aqueous-phase hydrolysis of the Si-O linkage by H3O⁺ in the Si(OH)3-OSiH3 cluster representing SiO2, no further explicit waters, etchant at 1 mol/L, associative path; ωB97M-V/C-PCM//B3LYP-D4 (remark: this method missed its lab check; with so few waters the separated reactants lie too high, so the etchant seems too reactive); overall free-energy barrier ΔG‡ (25 °C, largest climb from the reactants or any earlier minimum) 56.5 kJ mol⁻¹; log10 k (Eyring, per bond, k in s⁻¹, 25 °C, 1 M etchant) 2.9
near-interface O vacancy in Al2O3/GaN(0001), a-Al2O3 on Ga-face GaN(0001), interface 1, 1.1 Å into the a-Al2O3, 2 Al + 1 Ga neighbours; HSE06 (remark: one site in one model); net spin magnetic moment in charge state +2 0.00 Bohr magnetons; shortest distance between neighboring atoms across the vacancy, Ga-Al, charge state +2 3.88 Å
gas-phase dissociative ionization e⁻ + CF3COMe → CF3CO⁺ + CH3 + 2 e⁻, parent molecule: 1,1,1-trifluoroacetone; CCSD(T)//ωB97X-D3(BJ); Eth (thermochemical, 0 K) 12.34 eV
amorphous In-Ga-Zn-O (In:Ga:Zn = 1:1:2), Ga atom (neighbours O at 1.83, 1.84 and 1.92 Å; H at 1.60 Å; nearest metal Ga at 2.97 Å; 1.6 Å from the defect) at an O vacancy holding one H (charge +1; as H on metal; the missing O was bonded to 1 In, 1 Ga and 1 Zn; nearest metals Ga at 1.6 Å, In at 2.1 Å, Zn at 2.4 Å, Zn at 3.2 Å and Zn at 3.3 Å); LAK ΔSCF on r2SCAN geometries (remark: not checked against measurements; a learned potential made the glass; without the cell's charged background, about 0.2 eV higher per unit of positive charge); Ga 2p core-level shift (CLS) from the mean Ga binding energy in the pristine film 0.27 eV
amorphous In-Ga-Zn-O (In:Ga:Zn = 3:2:1), O atom (bonded to 1 In, 1 Ga and 2 Zn; to 1 In, 1 Ga and 1 Zn without the defect; 2.77 Å from the defect) at interstitial H (charge -1; as a hydroxyl; nearest metals Zn at 2.3 Å, Ga at 2.5 Å, In at 2.7 Å, In at 2.7 Å and In at 2.7 Å); r2SCAN (remark: such values missed their lab check; a learned potential made the glass; it may ionize in a larger cell; metals trap two of the electrons, and in HSE06 such forms are almost never as stable as charge +1; includes a lasting rearrangement of the glass); nuclear quadrupole coupling constant C_Q of ¹⁷O 2.94 MHz; EFG asymmetry parameter η 0.46
a-InGaZnO4 (low density, 5.53 g/cc), O atom (bonded to 2 In, 1 Ga and 1 Zn; to 1 In, 1 Ga and 1 Zn without the defect; 3.11 Å from the defect) at an O vacancy holding one H (charge +1; as H on metal; the missing O was bonded to 2 In and 1 Ga; nearest metals In at 2.0 Å, In at 2.2 Å, Ga at 2.9 Å, Ga at 3.1 Å and Zn at 3.2 Å); LAK on r2SCAN geometries (remark: such values missed their lab check; a learned potential made the glass); nuclear quadrupole coupling constant C_Q of ¹⁷O 4.49 MHz
tungsten silicide (#139), freestanding 1.17-nm-thick (001)-oriented thin film, atomic layers: 9, termination: Si on W (both surfaces), as-cut outer layer spacing: 1.29 Å; PBEsol on rescaled r2SCAN geometries (remark: this method missed its lab check on elements' work functions); work function Φ 4.50 eV
SbEt3 adsorbed on α-cristobalite SiO2(101) with 4.9 single silanols per nm², molecular adsorption, coverage 0.61 nm⁻²; r2SCAN+rVV10 (remark: this method missed its lab check); binding energy to the surface (negative if bound) -0.67 eV
surface-bound MoI2 on silicon-terminated Mo3Si(110); rev-vdW-DF2 (remark: this method missed its lab check); formation energy relative to Mo(s), HI(g) and H2(g) -2.88 eV
reaction Al(CH3CH(CH2)CH3)2* + Co(tmeda)Cl2* → Al(CH3CH(CH2)CH3)2Cl* + Co(tmeda)Cl* on Al/Co-terminated CoAl(110), tmeda: tetramethylethylenediamine; RPBE//rev-vdW-DF2 (remark: may include the slab's own magnetism; close to its periodic image, so may depend on the cell's size; no saddle, as the path falls straight to the products; the top lies below the separated reactants or products); energy of the highest point on the proposed path relative to the reactants adsorbed separately -0.03 eV
bare Ru(0001), MoO2Cl2 adsorbed on a full inhibitor layer of butanethiol (bound by BuSH → C4H9S* + ½ H2; 5.7 per nm²), less one molecule per cell,, 1.57 nm² cell; r2SCAN+rVV10 (remark: not checked against measurements; it binds more strongly between the inhibitors; the adsorbed precursor is ionized, so this holds only at about one per cell); adsorption energy for molecular (undissociated) adsorption, negative if favorable -0.99 eV
H-passivated Ge(001)-(2×1), reaction H(g) + H* → H2(g) (abstraction by a radical) at a surface Ge atom, 2.56 nm² supercell; r2SCAN+rVV10 (remark: this method missed its lab check on barriers; no saddle was found); forward barrier from the beginning of the reaction path 0.00 eV
gaseous CuH(acac), name: (acetylacetonato)hydridocopper; r2SCAN-D4//ωB97X-D3(BJ) (remark: not checked against measurements; the double hybrid and the other functionals disagree); VEA 1.45 eV; AEA 1.74 eV; vertical detachment energy (VDE) of the anion 2.37 eV
isolated B⁰–Mo⁰ atom pair, lowest state found, E(AB) − E(A) − E(B); scalar-relativistic PBE0 (remark: not checked against measurements); interaction energy at a separation of 0.4 Å 864.6 eV; interaction energy at a separation of 0.45 Å 624.3 eV; interaction energy at a separation of 0.5 Å 462.1 eV; interaction energy at a separation of 0.6 Å 267.8 eV; interaction energy at a separation of 0.7 Å 159.8 eV; interaction energy at a separation of 0.8 Å 95.04 eV
Ia-3 In2O3 containing 1.9×10²¹ Ta atoms/cm³ in place of 6.25% of the In atoms, uncharged dopants in a regular array, each next to 6 oxygen atoms, r2SCAN lattice as before doping, point symmetry 2 at the dopant, SOC ignored; r2SCAN (remark: not checked against measurements; another form is close in energy, and other methods may prefer it; its carriers just fill a band of the ordered array, and might be free in a random alloy); mean energy of the second-lowest Ta d level in the conduction band (above the valence band edge) 4.80 eV; bottom of the second-lowest Ta d level in the conduction band (above the valence band edge) 4.42 eV; top of the second-lowest Ta d level in the conduction band (above the valence band edge) 5.51 eV; filling of the second-lowest Ta d level in the conduction band 0.0 %; share on Ta of the second-lowest Ta d level in the conduction band 49 %
aqueous cleavage of the Si-Si bond of SiH3-SiH3 (a cluster model of silicon) by OH⁻ with N(CH3)4⁺, microsolvated by 3 additional H2O, c(preassociated etchant) = 1 mol/L, associative path; ωB97M-V/SMD//B3LYP-D4 (remark: this method missed its lab check); Gibbs free energy change from the separated reactants to the product complex at 25 °C -81.6 kJ mol⁻¹
gaseous HfF4(NCMe), name: (acetonitrile)tetrafluorohafnium; B2GP-PLYP-D3(BJ)//ωB97X-D3(BJ) (remark: not checked against measurements; an electronic state is unsure); vertical IE 13.79 eV
the gas-phase reaction Co(acac)2 → Co(acac)(CH3) + CH3C(O)CHCO, acac: acetylacetonate; optB88-vdW//PBE0-D3(BJ) (remark: the same calculation in ωB97M-V missed its lab check on main-group barriers; the saddle lies below the separated products; a bond opens before this saddle, over an unknown barrier); enthalpy of activation at 298 K for a single step 206.7 kJ mol⁻¹
polar orthorhombic (Pca21) ZrO2 with Y on 12.5% of the cation sites and W on 6.25% of the cation sites, stress-free, one quasi-random Zr26Y4W2O64 cell; r2SCAN+rVV10 (remark: not checked against measurements); mean high-frequency relative permittivity 5.03
AsH3 on the bare MgO(100) surface, molecular adsorption, coverage 0.71 nm⁻²; rev-vdW-DF2//r2SCAN+rVV10 (remark: not checked against measurements); binding energy to the surface (negative if bound) -0.24 eV
the reaction Al(CH3)Cl* → Al(CH3)* + Cl* on Al-terminated RuAl(100); rev-vdW-DF2 (remark: this method missed its lab check); barrier height from the adsorbed reactant to the transition state 0.58 eV
gaseous Ti(NMe2)2, name: bis(dimethylamido)titanium; r2SCAN-D4//ωB97X-D3(BJ) (remark: not checked against measurements); vertical IE 5.83 eV; IP_ad 5.77 eV; VEA 0.15 eV; AEA 0.19 eV; vertical detachment energy (VDE) of the anion 0.23 eV
layered hexagonal Al0.75Sc0.25N doped with 8.33 cat% Ga, held flat, lattice-matched in plane to wurtzite (0001), biaxially strained by +3%, one SQS supercell (Al32Sc12Ga4N48); r2SCAN+rVV10; effective CN of N 4.2; mean bond length at N sites 1.957 Å
the gas-phase dissociation CuCl(SMe2) → CuCl + Me2S; r2SCAN-D4//ωB97X-D3(BJ) (remark: not checked against measurements); bond dissociation energy at 0 K 2.06 eV